DFT results

amorphous SiO2 with 4.1 F per nm², etch step (*O)SiF3 + HCl(g) → *OH + SiClF3(g) (HCl breaking the last Si-O back bond; once the site has reacted with 1 HF), at the Si that starts bonded to F at 1.56, F at 1.57, F at 1.57 and O at 1.61 Å, whose 1.61 Å bond breaks, 1.45 nm² cell by transition-state theory on rev-vdW-DF2//r²SCAN+rVV10 (remark: r2SCAN+rVV10 missed its lab check on barriers; one patch of a glass that a learned potential made; one site of one small amorphous model; the surface is metastable, as it has a lower form) -> common logarithm of the rate in s⁻¹ per empty site for crossing the barrier from the gas at 1 Torr and 25 °C -15.6, common logarithm of the rate in s⁻¹ per empty site for crossing the barrier from the gas at 1 Torr and 250 °C -7.9, common logarithm of the rate in s⁻¹ per empty site for crossing the barrier from the gas at 1 Torr and 600 °C -3.7, decadic logarithm of the barrier-crossing rate constant in s⁻¹ from the adsorbed state at 25 °C -8.7